Computed values

Formula, Symmetry, Functional, "Calculated direct gap Eg,dir with spin-orbit coupling included [eV]"
rubidium potassium platinum carbide RbKPtC2, No. 156, DFT-r2SCAN, 0.86